| crystal | symmetry | system | method | remark | isotropic ²⁷Al HFCC [MHz] | b(²⁷Al) = (A∥ − A_iso)/2 [MHz] |
|---|---|---|---|---|---|---|
| alpha-Al2O3 | No. 167 | complex formed by a C-on-O substitution and a N-on-O substitution, charge +2, spin 1/2, about C1 symmetry, nucleus: Al with 5 O at 1.86 to 2.00 Å and 1 N at 1.96 Å, 2.86 Å from the atom with the most spin | r2SCAN on HSE06 geometries | the isotropic part lacks core polarization | 29.3 | 2.31 |